formula, case, method, Hirshfeld partial charge on the Sc atom of the first product [e], length of the newly formed C–H bond in the second product [angstrom], Mayer bond order between the newly bonded C and H atoms in the second product, Hirshfeld charge on C in the second product [e]
gas-phase abstraction Sc(acac)3 + CH3 → Sc(CH3C(O)CHC(CH2)O)(acac)2 + CH4, acac: acetylacetonate, ωB97X-D3(BJ), 0.53, 1.10, 1.00, -0.17